1. trigonal Cd6SSeTe4 (P3m1, No. 156), Sb_Te (site 3 of 4), 1 in every 12 substituted: PBEsol (remark: doubtful: the moment doesn't fit the electron count, so bands are partly filled on this k-mesh) net spin moment of the cell 0.544 μB, largest spin moment on one atom 0.097 μB